{"formula": "rutile NbO2", "xc": "EV93", "N(E) within ~0.2 eV of E_F [states/eV per atom]": 0.499}
{"formula": "Sc4SeSTe4", "sg": "Pm", "xc": "sX-LDA", "computed lowest direct bandgap [eV]": 1.247}
{"formula": "Ti4SnSiN2", "sg": "P-6m2", "xc": "PBEsol+DMFT", "largest long-lived d-shell local moment in the paramagnetic state [Bohr magnetons]": 0.135, "largest instantaneous d-shell moment m_inst [Bohr magnetons]": 1.577, "quasiparticle mass enhancement 1/Z": 1.183}
{"formula": "Ti4CoHg", "sg": "P4/mmm", "xc": "DFT (PBEsol)", "net magnetization [μ_B/atom]": 0.05}